BiOSc₃ (Pm3̄m) by MACE-MPA-0 (machine-learned potential) (remark: doubtful: the cell is unstable against strain in DFT) → arithmetic mean of the Voigt and Reuss shear moduli 36.87 GPa, Hill-averaged Young's modulus 97.95 GPa, second-order elastic constant C11 130.0 GPa, second-order elastic constant C12 77.62 GPa, second-order elastic constant C44 46.38 GPa, Poisson's ratio (Hill) 0.328